## diamond cubic Si (#227), pair made of substitutional Sn and substitutional Zn, charge -1, spin 1/2, about C3v symmetry, nucleus: Si with 4 Si at 2.35 to 2.36 Å, 5.99 Å from the atom with the most spin, mean of 3 alike
DD-PBE0 on HSE06 geometries results
N↑ − N↓ in the atom's Voronoi cell: 0.013 electrons

## magnesium on the indium site with added hydrogen near the interface of a-Al2O3 on a-In3GaZn2O8, in the amorphous In3GaZn2O8, 2.4 Å away from interface 1
DFT-r2SCAN results
remark: one site in one model; a metastable level in HSE06; the glass itself may hold the carrier; the same calculation in HSE06 missed its lab check
thermodynamic charge-state transition energy (+2/+1) measured from the valence band top of amorphous In3GaZn2O8: 0.35 eV

## Cu1 Pd1 (#221), glide on (110) with slip vector 1/2[1-11]
LDA on r2SCAN geometries results
remark: not checked against measurements
unstable stacking fault energy γ_usf with in-plane relaxation also allowed: 493 mJ/m²

## amorphous In-Ga-Zn-O (In:Ga:Zn = 2:1:1), O atom (neighbours Ga at 1.84 Å (which has 4 O), Zn at 1.94 Å (3 O), In at 2.10 Å (6 O); 2.87 Å from the defect) at interstitial H (charge -1; as H on metal; nearest metals Zn at 1.6 Å, Zn at 1.7 Å, In at 2.6 Å, Ga at 2.9 Å and Zn at 3.2 Å)
LAK ΔSCF on r2SCAN geometries results
remark: not checked against measurements; a learned potential made the glass; usually not the lowest form at this charge; includes a lasting rearrangement of the glass; without the cell's charged background, about 0.2 eV higher per unit of positive charge
ΔEB(O 1s) with respect to the pristine-film O average: -0.16 eV